Computed values

[HSE06@PBE] ordered WS₀.₅Se₁.₅, 2D slab, uniaxially strained in-plane by +2%, normal to a shortest lattice vector (remark: doubtful): ionization potential = 5.30 eV
[HSE06@PBE] Mg₂SnSe₆O, 2D slab (remark: doubtful): ionization potential = 6.75 eV
[RPBE] PtSe₂, 2D slab: ionization potential = 5.63 eV
[HSE06 hybrid DFT] SnSSe, 2D slab: ionization potential = 6.76 eV
[HSE06 hybrid DFT] Bi₂S₃, 2D slab, using the Bi₂Se₃ cell parameters: ionization potential = 6.95 eV
[r2SCAN+D3(BJ)] AgCl, 2D slab: ionization potential = 7.11 eV
[DFT (PBEsol)] HfSnS₄, 2D slab, uniaxial Δa/a0 = +4.5%, with a the shortest lattice vector: ionization potential = 6.60 eV
[DFT (PBE)] Hf₄P₂Se₃SCl₂, 2D slab (remark: doubtful): ionization potential = 5.27 eV
[HSE06@PBE] Ge₂NCl, 2D slab: ionization potential = 4.98 eV
[HSE06@PBE] TlF, 2D slab: ionization potential = 6.61 eV
[optB86b-vdW] WTiMoS6, sheet, +0.5% uniaxial strain in its plane, at right angles to a shortest lattice vector: ionization potential = 6.26 eV
[revTPSS] ordered SiAs₀.₅P₀.₅, 2D slab, in-plane strain: +2%, biaxial (remark: doubtful): ionization potential = 5.77 eV
[DFT (PBE)] TlI, 2D slab, in-plane strain: +0.5%, biaxial: ionization potential = 5.38 eV
[rSCAN] InS, 2D slab, in-plane strain: -0.5%, biaxial: ionization potential = 6.01 eV
[revPBE] Ga2TeSe, sheet, +2% biaxial strain in its plane (remark: doubtful): ionization potential = 5.54 eV
[MS2] SnGeS₂Se₂, 2D slab, uniaxial Δa/a0 = +2%, with a the shortest lattice vector: ionization potential = 6.26 eV
[r2SCAN meta-GGA] ordered MoS₁.₅Se₀.₅, 2D slab, uniaxial Δa/a0 = -1.5%, with a the shortest lattice vector (remark: doubtful): ionization potential = 5.76 eV
[PW91] BiTeI, 2D slab (remark: doubtful): ionization potential = 5.71 eV
[SCAN] Sn₂Pb₂S₃Te, 2D slab (remark: doubtful): ionization potential = 3.07 eV
[r2SCAN meta-GGA] ordered Hf₀.₅Zr₀.₅Se₂, 2D slab, in-plane strain: +0.8%, biaxial: ionization potential = 5.91 eV
[DFT (PBE)] PtSSe, 2D slab (remark: doubtful): ionization potential = 6.33 eV
[r2SCAN meta-GGA] ordered InSe₀.₅S₀.₅, 2D slab, in-plane strain: +1%, biaxial (remark: doubtful): ionization potential = 6.30 eV
[MS2] TiS₂, 2D slab: ionization potential = 6.06 eV
[DFT (PBEsol)] CuBr, 2D slab: ionization potential = 5.21 eV
[DFT (PBEsol)] ZnAl2Se4, sheet, on the lattice of ZnAl2S4: ionization potential = 4.18 eV
[DFT-LDA] ordered GaSe₀.₅S₀.₅, 2D slab (remark: doubtful): ionization potential = 6.21 eV
[DFT-LDA] HfZrN₂Cl₂, 2D slab: ionization potential = 6.77 eV
[DFT (PBE)] Ge2SSe, sheet, +1.2% biaxial strain in its plane: ionization potential = 4.84 eV
[r2SCAN meta-GGA] ordered Sn₀.₅Ge₀.₅O, 2D slab: ionization potential = 5.74 eV
[DFT-LDA] GeSe, 2D slab: ionization potential = 4.38 eV
[DFT (PBEsol)] WSe2, sheet: ionization potential = 5.15 eV
[DFT-LDA] Bi₂SeTe₂, 2D slab (remark: doubtful): ionization potential = 5.93 eV